Computed values

ωB97M-V//ωB97X-D3(BJ) run on the gas-phase dissociative ionization e⁻ + MoOF2 → MoOF⁺ + F + 2 e⁻ (remark: not checked against measurements) finished: thermochemical threshold at 0 K = 13.97 eV
RPBE + Boltzmann transport run on tetragonal YAu2 in I4/mmm, tetragonal (remark: the same calculation in r2SCAN missed its lab check) finished: phonon-limited electrical resistivity along a at 373 K = 16.7 micro-ohm cm, electron-phonon resistivity at 373 K along [001] = 12.2 micro-ohm cm, average electrical resistivity over crystal directions at 373 K, phonon scattering only = 14.9 micro-ohm cm
transition-state theory on optB88-vdW//r2SCAN+rVV10 (no better than guessing on published processes) run on bare TiN(100) versus amorphous Si3N4 with 4.3 NH2 and 4.3 NH per nm², initial uptake of bis(ethylcyclopentadienyl)ruthenium after the inhibitor N,N-dimethylaniline (100 Pa; a layer with a one-molecule gap in each cell wherever it stays), precursor at 10 Pa (remark: r2SCAN+rVV10 missed its lab check on sticking probabilities; first steps on ideal surfaces, not a film's selectivity; one patch of a glass that a learned potential made; the limits are for a further step that takes 1 s or no time; the slab has a lower form; this approach missed its lab check on selectivity) finished: lower bound of log10 of the TiN(100)-to-Si3N4 uptake-rate ratio at 150 °C = 14.2, lower bound of log10 of the TiN(100)-to-Si3N4 uptake-rate ratio at 250 °C = 11.6, lower bound of log10 of the TiN(100)-to-Si3N4 uptake-rate ratio at 350 °C = 9.8, upper limit of log10 of the uptake rate on TiN(100) over that on Si3N4 at 150 °C = 17.1, upper limit of log10 of the uptake rate on TiN(100) over that on Si3N4 at 250 °C = 13.9, upper limit of log10 of the uptake rate on TiN(100) over that on Si3N4 at 350 °C = 11.8
RPBE + dilute-defect thermodynamics run on trigonal Ni2Al3 in P-3m1, trigonal, Ni-rich by 0.2 at.% (remark: the same calculation in r2SCAN missed its lab check on diffusion in compounds) finished: in-plane (⟂ c) effective diffusion activation energy at 300 °C, Al vacancy mechanism, including formation and migration terms = 2.86 eV, in-plane (⟂ c) effective diffusion activation energy at 300 °C, Ni vacancy mechanism, including formation and migration terms = 3.44 eV, Q_eff (E_f + Em) for diffusion via Ni interstitials, ⊥ c, 300 °C = 2.30 eV
LDA run on HfO2 in the polar orthorhombic Pca2_1 structure with Gd replacing 3.12% and Sc replacing 3.12% of the cations, charge-balanced by vacancies on 1.56% of the O sites, fully relaxed, single Hf30GdScO63 SQS (remark: not checked against measurements) finished: average high-frequency dielectric constant ε∞ = 5.11
ωB97M-V//ωB97X-D3(BJ) run on the product complex of the gas-phase ligand exchange TiF4 + Al(N(CH3)2)3 → Ti(N(CH3)2)F3 + Al(N(CH3)2)2F, singlet (remark: not checked against measurements) finished: 298 K enthalpy referenced to the isolated reactants = -208.3 kJ/mol
ωB97M-V//ωB97X-D3(BJ) run on the gas-phase dissociation ReO3(OH)⁺ → ReO3 + OH⁺ (remark: not checked against measurements) finished: dissociation energy at 0 K = 5.88 eV
PBE0-D3(BJ)/SMD//B3LYP-D4 run on F⁻-mediated splitting of Si(SiH3)2(OH)-GeH3 (SiGe model cluster) at its Si–Ge bond under aqueous conditions, microsolvated by 3 extra waters, 1 mol/L etchant, associative route (remark: this method missed its lab check; rough, as its top isn't a saddle; a lower path may exist; ωB97M-V's barriers for Ge and SiGe are far above those from measured etch rates) finished: Gibbs free energy of activation ΔG‡ at 25 °C for the greatest climb from the reactants or any previously reached minimum = 70.6 kJ/mol, log10(k_Eyring/s⁻¹) per bond at 25 °C with 1 mol/L etchant = 0.4